| compound | symmetry | system | theory | remark | result |
|---|---|---|---|---|---|
| tBuNH2 adsorbed on amorphous SiO2 with 4.1 OH per nm² | - | coverage 0.69 per nm², intact | HSE06-D3//r2SCAN+rVV10 | the same calculation in r2SCAN+rVV10 missed its lab check; one small patch, and a learned potential made the glass; the surface is metastable, as it has a lower form; at best metastable, as a reacted form is lower in r2SCAN+rVV10 | adsorption energy (negative if bound) -1.27 eV |
| W atom at the [1-210]-axis symmetric tilt grain boundary on the (20-21) plane of hcp Ru | - | areal solute density 1/0.72 nm⁻² | DFT (PBEsol) | only its sign in r2SCAN was checked against measurements | Rice-Wang change in the work of separation per solute atom (negative if embrittling) (solute left where the cleavage finds it) 0.31 eV |
| InGaZnO4 | P2/m | vacancy of In, Ga and Zn ordered in rows, charge -1, spin 1, on the In site with 6 O at a mean 2.19 Å, about C2h symmetry, nucleus: In with 6 O at 2.12 to 2.28 Å, 3.98 Å from the atom with the most spin, mean of 2 alike | r2SCAN on HSE06 geometries | this charge is never the stable one; the isotropic part lacks core polarization | isotropic ¹¹⁵In hyperfine coupling a -8.38 MHz; axial ¹¹⁵In hyperfine coupling b (A∥ = a + 2b) -0.10 MHz |
| the Σ3 (112)[1-10] symmetric tilt grain boundary in bcc Mo | - | pulled along its normal at 0 K with the lateral lattice held, 20-site bicrystal 2.7 Å across at its narrowest with boundaries 13 Å apart, 450 eV cutoff, strain counted from the clean bicrystal's length, tension positive | r2SCAN meta-GGA | - | normal stress (at 0% strain) 0.3 GPa; normal stress (at 3% strain) 11.3 GPa; normal stress (at 6% strain) 20.0 GPa; normal stress (at 9% strain) 26.5 GPa; normal stress (at 12% strain) 31.6 GPa; normal stress (at 15% strain) 35.2 GPa |
| amorphous In-Ga-Zn-O (In:Ga:Zn = 4:1:1) | - | O atom (bonded to 4 In at 2.11 to 2.32 Å), pristine structure from quench run 1 | r2SCAN with semicore states | such values missed their lab check; a learned potential made the glass | quadrupole coupling C_Q of ¹⁷O 2.58 MHz |
| F adlayer on the Rh(111) surface | - | 1.01 nm² surface supercell | rev-vdW-DF2 | - | work function (1.0 per nm²) 5.60 eV; mean Bader charge per adsorbate (1.0 per nm²) -0.61 e; work function (4.0 per nm²) 6.06 eV; mean Bader charge per adsorbate (4.0 per nm²) -0.60 e; work function (6.0 per nm²) 6.64 eV; mean Bader charge per adsorbate (6.0 per nm²) -0.58 e |
| gaseous WCl5(SMe) | - | name: pentachloro(methanethiolato)tungsten | ωB97M-V//ωB97X-D3(BJ) | - | change in the cation's energy on relaxing from the neutral's geometry (the cation is rearranged) -1.15 eV; change in the anion's energy on relaxing from the neutral's geometry -0.30 eV |
| wz-ZnO with a cation-site Ca concentration of 8.33% | - | (0001) epitaxial film, -2% biaxial strain, alloy modeled by one Zn44Ca4O48 SQS | r2SCAN+rVV10 | - | volume per cation site 23.72 Å³; c/a ratio 1.663; mean internal parameter u 0.3718; mean in-plane stress (positive if tensile) -3.9 GPa |
| a single Pd adatom on Si(111), with one H on each top Si atom | - | including any reaction with the surface | rev-vdW-DF2 | the same calculation in r2SCAN+rVV10 missed its lab check; it reacts with the surface, and a lower structure may well be missing | binding energy against the free atom (positive if bound) 3.03 eV |
| substitutional B at the Si site 2.6 Å below the Si/Ti-terminated Ti5Si3(0001) surface | - | - | RPBE on rescaled rev-vdW-DF2 geometries | the same calculation in rev-vdW-DF2 missed its lab check on pure metals | substitution energy (B taken from gaseous BH3 minus 3/2 H2, Si returned to solid Si) 0.37 eV; segregation energy (from the like site 5.1 Å deep, negative if this site is favored) -0.03 eV |
| free-standing α-Al2O3(01-12) thin film (corundum, R-3c, 6 cation layers) | - | orientation given in the axes of a 4.8 × 4.8 × 13.0 Å cell, both faces clean | r2SCAN+rVV10 | this method missed its lab check | change from the bulk in the spacing between cation layers 1 and 2 (counted from the surface, mean of both faces) -9.6 %; change from the bulk in the spacing between cation layers 2 and 3 (counted from the surface, mean of both faces) 2.9 %; change from the bulk in the spacing between cation layers 3 and 4 (counted from the surface, mean of both faces) -2.1 % |
| freestanding (010)-oriented monoclinic HfO2 (P21/c) thin film with a thickness of 6 cation layers | - | substitutional NH on O sites, 1 per side per 26 Å² cell | one-shot HSE06 on r2SCAN+rVV10 orbitals and geometries | not checked against measurements; sensitive to the arrangement of H; the k-mesh can miss a band edge | ionisation energy (mean of both faces) 7.07 eV; electron affinity (mean of both faces) 2.27 eV; theoretical band gap (counting any surface states) 4.80 eV |
| 1T-HfS2 | P-3m1 | interstitial Na | r2SCAN+rVV10 with HSE06 band edges | a lower state may be missing | highest stable charge 1 e; lowest stable charge 0.00 e |
| aqueous-phase [ZrF2(H2O)6]2+ | - | DD-8 geometry, singlet | ωB97M-V/SMD//B3LYP-D4 with no outer waters | - | intrinsic atomic orbital charge on Zr 1.87 e; mean intrinsic atomic orbital charge per F ligand -0.54 e; mean intrinsic atomic orbital charge per water ligand 0.20 e; intrinsic atomic orbital charge on the most positive H 0.447 e |